Computed values

At the LAK level, O$_{6}$RuSr$_{2}$Ti (space group I4/m) ((001) in-plane biaxial strain of +1.6%, no out-of-plane cell relaxation) shows a N(E) within ~0.2 eV of E$_{F}$ of 0.219 states/eV per atom, a spin polarisation in the vicinity of the Fermi level of -100 % and a largest atomic spin magnetic moment of 1.492 μ_B. At the r2SCAN level, bcc Fe shows a N(E) within ~0.2 eV of E$_{F}$ of 0.736 states/eV per atom, an average Fermi velocity of 4.556 10⁵ m/s, a spin polarisation in the vicinity of the Fermi level of -66.32 % and a largest atomic spin magnetic moment of 2.816 μ_B. Measurements on it find an ordered moment of 2.18 μB (for Fe, spin moment, 3d plus 4s, neutron diffraction). At the PBEsol level, Na3Ag2 (space group P4/mmm) (at 2 GPa) shows a N(E) within ~0.2 eV of E$_{F}$ of 0.271 states/eV per atom. At the PBE level, Mo2RuCu (space group P4mm) shows a N(E) within ~0.2 eV of E$_{F}$ of 1.007 states/eV per atom and an average Fermi velocity of 2.611 10⁵ m/s. At the rev-vdW-DF2 level, FeCo3 (space group P4/mmm) (+2% biaxial strain in the (001) plane, other dimensions held) shows a N(E) within ~0.2 eV of E$_{F}$ of 1.110 states/eV per atom, an average Fermi velocity of 3.132 10⁵ m/s, a spin polarisation in the vicinity of the Fermi level of -64.83 % and a largest atomic spin magnetic moment of 2.485 μ_B. According to MS2, RhCo (space group P-6m2) (-2% biaxial strain in the (0001) plane) has a N(E) within ~0.2 eV of E$_{F}$ of 0.970 states/eV per atom, an average Fermi velocity of 4.074 10⁵ m/s, a spin polarisation in the vicinity of the Fermi level of -45.03 % and a largest atomic spin magnetic moment of 2.091 μ_B. At the WC+SOC level, GaSe (space group P6$_{3}$/mmc) ((11-20) biaxial strain, ε = +1%) shows a N(E) within ~0.2 eV of E$_{F}$ of 0.307 states/eV per atom. At the LDA level, GePb$_{9}$ (space group R3m) shows a N(E) within ~0.2 eV of E$_{F}$ of 0.260 states/eV per atom. At the PBEsol level, HfN$_{5}$Nb$_{2}$Zr$_{2}$ (space group I4mm) shows a N(E) within ~0.2 eV of E$_{F}$ of 0.343 states/eV per atom. At the PBEsol level, ordered Zr$_{0.5}$Ti$_{0.5}$Si$_{0.5}$Ge$_{0.5}$ (space group Pm) shows a N(E) within ~0.2 eV of E$_{F}$ of 0.276 states/eV per atom. According to PBE, a 2D sheet of HfSeTe has a N(E) within ~0.2 eV of E$_{F}$ of 0.169 states/eV per atom. According to SCAN, CaNb$_{2}$O$_{6}$Pb (space group P4mm) has a N(E) within ~0.2 eV of E$_{F}$ of 0.314 states/eV per atom. At the LAK level, AlCoRhTi (space group Pmmm) shows a N(E) within ~0.2 eV of E$_{F}$ of 0.306 states/eV per atom, an average Fermi velocity of 4.314 10⁵ m/s, a spin polarisation in the vicinity of the Fermi level of 86.45 % and a largest atomic spin magnetic moment of 1.362 μ_B. According to r2SCAN, HfTa$_{2}$ (space group Fd-3m) has a N(E) within ~0.2 eV of E$_{F}$ of 2.047 states/eV per atom. At the PBEsol level, NbO$_{5}$W (space group I4mm) (at 20 GPa) shows a N(E) within ~0.2 eV of E$_{F}$ of 0.172 states/eV per atom. At the PBEsol level, CoPt2NiSi4 (space group Pm) (-3% uniaxial strain along [001]) shows a N(E) within ~0.2 eV of E$_{F}$ of 0.258 states/eV per atom, a ΔE vs. the undeformed cell of 8.023 meV per atom and a σ$_{uniaxial}$ (tensile > 0) of -6.246 GPa.